With GW (G0W0@HSE06), we obtain for rhombohedral MgLa$_2$GeO$_6$ (space group R$\bar{3}$) a theoretical smallest direct gap of 6.975 eV.
With vdW-DF, we obtain for rhombohedral elemental antimony (remark: doubtful) a density of states within about 0.4 eV of the Fermi level of 0.142 states/eV per atom.
Calculations on R-diniobium pentoxide (-3% uniaxial strain along [001], other dimensions held) with DFT (r2SCAN) (remark: doubtful) yield a lowest optical phonon at the zone centre (negative if imaginary) of 74.24 cm⁻¹.
With MS2, we obtain for LiGeF3 (space group R3m) (remark: doubtful: it includes the strain energy of another functional's geometry) a formation energy of -2.3 eV per atom.
With MACE-MPA-0 (machine-learned potential), we obtain for tetragonal LiCa$_2$PO (space group P4/mmm) (remark: without LO-TO splitting) a highest zone-center phonon of 524 cm⁻¹.
With BEEF-vdW, we obtain for HfSnGe2O8 (space group I-4) a volume of 11 Å³ per atom.
With HISS+SOC, we obtain for rhombohedral Pb$_3$MgS$_2$Se$_2$ (space group R$\bar{3}$m) a theoretical smallest direct gap of 0.732 eV.
With PBEsol+DMFT, we obtain for hexagonal BaNiGa (space group P$\bar{6}$m2) a largest lasting moment of a d shell in the paramagnet of 0.074 μB, a largest instantaneous moment of a d shell of 0.963 μB and a mass enhancement of the quasiparticles of 1.156.
With DFT (PBEsol), we obtain for Zr6AlN (space group R-3) a density of states within about 0.2 eV of the Fermi level of 0.950 states/eV per atom, a shear modulus (Hill average) of 40.40 GPa, a Young's modulus (Hill average) of 108.4 GPa, an elastic constant C11 of 173.3 GPa, an elastic constant C12 of 83.69 GPa and an elastic constant C13 of 76.74 GPa.
With DFT (PBEsol), we obtain for tetragonal Sc$_2$PtPd (space group P4/mmm) an elastic Debye temperature of 257.7 K.
Calculations on tetragonal B$_4$PAsSb$_2$ (space group I$\bar{4}$2m) (+1.5% biaxial strain in the (001) plane) with DFT (r2SCAN) yield a strain normal to the (001) plane of -0.762 %.
With DFT (r2SCAN), we obtain for YZr4O9 (space group P1) (at 7.5 GPa) a lattice constant a of 5.140 Å, a lattice constant b of 5.963 Å, a lattice constant c of 6.260 Å, a density of 6.005 g/cm³, a mean distance to the nearest neighbour of 2.091 Å and a shortest distance from O to its first shell of neighbours of 2.021 Å.
Calculations on hexagonal CaAu$_2$Ga$_3$ (space group P6/mmm) with PET-MAD-S 1.6 (machine-learned potential) yield a formation energy of -0.4 eV per atom.
With DFT (r2SCAN), we obtain for hexagonal Pt$_5$In (space group P$\bar{6}$2m) (+1.6% biaxial strain in the (0001) plane) a strain normal to the (0001) plane of -1.953 %.
With hybrid DFT (HSE06), we obtain for tetragonal Be$_2$Mg$_2$OTe$_3$ (space group P$\bar{4}$m2) a formation energy of -0.7 eV per atom.
With r²SCAN+D3(BJ)-ATM, we obtain for Ga2Sc2AlN5 (space group R3m) (at 12 GPa) a mean electronic relative permittivity of 7.732 and a long-wavelength refractive index (mean over directions) of 2.781.
Calculations on AuGeSb (space group P213) with DFT (r2SCAN) yield a lattice constant a of 6.439 Å, a density of 9.736 g/cm³ and a mean distance to the nearest neighbour of 2.633 Å.
With DFT (PBEsol), we obtain for trigonal BaCu$_2$GeS$_4$ (space group P3$_1$21) (at 1 GPa) a lowest optical phonon at the zone centre (negative if imaginary) of 47.47 cm⁻¹.
Calculations on orthorhombic AlB$_2$As$_3$ (space group Imm2) with hybrid DFT (HSE06) yield a theoretical smallest direct gap of 1.524 eV.
With MACE-MPA-0 (machine-learned potential), we obtain for cubic Pd$_2$In (space group Fd$\bar{3}$m) a volume of 18 Å³ per atom.
Calculations on cubic MgCd$_3$S$_4$ (space group P$\bar{4}$3m) (-1.6% biaxial strain in the (001) plane) with DFT (r2SCAN) yield a lowest optical phonon at the zone centre (negative if imaginary) of 53.03 cm⁻¹.
Calculations on ScInTe2 (space group P63/mmc) with hybrid DFT (HSE06) yield an elastic constant C44 of 24.07 GPa, a Poisson's ratio (Hill average) of 0.238, a longitudinal speed of sound in a polycrystal of 3.370 km/s, a transverse speed of sound in a polycrystal of 1.976 km/s and an elastic Debye temperature of 207.8 K.
Calculations on orthorhombic RbMgAuSe$_2$ (space group Cmme) (on the lattice of RbMgAuTe2) with DFT (r2SCAN) yield a mean electronic relative permittivity of 4.044 and a long-wavelength refractive index (mean over directions) of 2.011.
Calculations on FeAu3 (space group I4/mmm) with DFT (r2SCAN) yield a density of 16.29 g/cm³, a mean distance to the nearest neighbour of 2.830 Å, a lattice constant a of 4.002 Å, a lattice constant c of 8.233 Å and a mean distance from the Au site to its 12 nearest neighbours of 2.857 Å.